gaseous Co(tmeda), name: (tetramethylethylenediamine)cobalt by G0W0@ωB97X-D3(BJ)//ωB97X-D3(BJ) (remark: not checked against measurements; a ground state's spin is unsure) => binding energy of occupied level 19 counted down from the HOMO, degenerate levels counted once 15.5 eV, binding energy of occupied level 20 counted down from the HOMO, degenerate levels counted once 16.0 eV, binding energy of occupied level 21 counted down from the HOMO, degenerate levels counted once 16.1 eV, binding energy of occupied level 22 counted down from the HOMO, degenerate levels counted once 16.5 eV, binding energy of occupied level 23 counted down from the HOMO, degenerate levels counted once 17.2 eV, binding energy of occupied level 24 counted down from the HOMO, degenerate levels counted once 19.4 eV
gaseous Si(OH)(OtBu)2, name: bis(tert-butoxo)(hydroxo)silicon by G0W0@ωB97X-D3(BJ)//ωB97X-D3(BJ) (remark: not checked against measurements) => binding energy of occupied level 19 counted down from the HOMO, degenerate levels counted once 17.8 eV, binding energy of occupied level 20 counted down from the HOMO, degenerate levels counted once 18.7 eV, binding energy of occupied level 21 counted down from the HOMO, degenerate levels counted once 19.6 eV, binding energy of occupied level 22 counted down from the HOMO, degenerate levels counted once 22.5 eV, binding energy of occupied level 23 counted down from the HOMO, degenerate levels counted once 25.0 eV, binding energy of occupied level 24 counted down from the HOMO, degenerate levels counted once 30.7 eV
gaseous SnCl2(OiPr), name: dichloro(isopropoxo)tin by G0W0@ωB97X-D3(BJ)//ωB97X-D3(BJ) (remark: not checked against measurements) => binding energy of occupied level 19 counted down from the HOMO, degenerate levels counted once 15.9 eV, binding energy of occupied level 20 counted down from the HOMO, degenerate levels counted once 17.2 eV, binding energy of occupied level 21 counted down from the HOMO, degenerate levels counted once 19.6 eV, binding energy of occupied level 22 counted down from the HOMO, degenerate levels counted once 22.8 eV, binding energy of occupied level 23 counted down from the HOMO, degenerate levels counted once 24.7 eV, binding energy of occupied level 24 counted down from the HOMO, degenerate levels counted once 24.7 eV
gaseous Ti(NEt2), name: (diethylamido)titanium by G0W0@ωB97X-D3(BJ)//ωB97X-D3(BJ) (remark: not checked against measurements; a ground state's spin is unsure) => binding energy of occupied level 19 counted down from the HOMO, degenerate levels counted once 39.5 eV
gaseous WCl5(NHMe), name: pentachloro(methylamido)tungsten by G0W0@ωB97X-D3(BJ)//ωB97X-D3(BJ) (remark: not checked against measurements) => binding energy of occupied level 19 counted down from the HOMO, degenerate levels counted once 24.6 eV, binding energy of occupied level 20 counted down from the HOMO, degenerate levels counted once 25.0 eV, binding energy of occupied level 21 counted down from the HOMO, degenerate levels counted once 25.5 eV, binding energy of occupied level 22 counted down from the HOMO, degenerate levels counted once 28.4 eV
gaseous Pd(acac)2, name: bis(acetylacetonato)palladium by G0W0@ωB97X-D3(BJ)//ωB97X-D3(BJ) (remark: not checked against measurements) => binding energy of occupied level 19 counted down from the HOMO, degenerate levels counted once 14.6 eV, binding energy of occupied level 20 counted down from the HOMO, degenerate levels counted once 15.0 eV, binding energy of occupied level 21 counted down from the HOMO, degenerate levels counted once 15.2 eV, binding energy of occupied level 22 counted down from the HOMO, degenerate levels counted once 16.1 eV, binding energy of occupied level 23 counted down from the HOMO, degenerate levels counted once 16.4 eV, binding energy of occupied level 24 counted down from the HOMO, degenerate levels counted once 16.7 eV